Task: estimate the r2SCAN result for Sn$_4$Ni$_2$LaSr [Amm2].
Answer: states at the Fermi level per eV per atom of its element (Sr 4d) 0.29, states at the Fermi level per eV per atom of its element (La 5d) 0.60, states at the Fermi level per eV per atom of its element (La 4f) 0.085, states at the Fermi level per eV per atom of its element (Ni 3d) 0.52, states at the Fermi level per eV per atom of its element (Sn 5s) 0.044 and states at the Fermi level per eV per atom of its element (Sn 5p) 0.28

Q: What does r2SCAN+rVV10 give for Sn$_{2}$Te$_{3}$ [No. 62]?
A: The states at the Fermi level per eV per atom of its element (Sn 5s) is 0.048, the states at the Fermi level per eV per atom of its element (Sn 5p) is 0.033, the states at the Fermi level per eV per atom of its element (Te 5s) is 0.005 and the states at the Fermi level per eV per atom of its element (Te 5p) is 0.11.

Q: What does r2SCAN give for Ba2NiZn3Ge4 [P-4m2]?
A: The states at the Fermi level per eV per atom of its element (Ba 5d) is 0.40, the states at the Fermi level per eV per atom of its element (Ni 3d) is 1.02, the states at the Fermi level per eV per atom of its element (Zn 3d) is 0.014, the states at the Fermi level per eV per atom of its element (Ge 4s) is 0.045 and the states at the Fermi level per eV per atom of its element (Ge 4p) is 0.46.

Q: What does r2SCAN give for Sr$_{5}$CaAu$_{6}$ [No. 71]?
A: The states at the Fermi level per eV per atom of its element (Sr 4d) is 0.88, the states at the Fermi level per eV per atom of its element (Ca 3d) is 0.60 and the states at the Fermi level per eV per atom of its element (Au 5d) is 0.050.